{"compound": "wurtzite AlN", "space_group": "P6₃mc", "system": "complex formed by a substitutional Ti impurity at the Al site and a substitutional Zn impurity at the Al site, charge -1, spin 1/2, about Cs symmetry, nucleus: N with 3 Al at 1.87 Å and 1 Ti at 2.10 Å, 2.1 Å from the atom with the most spin", "method": "r2SCAN on HSE06 geometries", "remark": "in a test radical the isotropic part was over 25% off the all-electron value", "a_iso(¹⁴N) [MHz]": -1.49, "nitrogen-14 anisotropic hyperfine parameter (A∥ − a)/2 [MHz]": 1.15}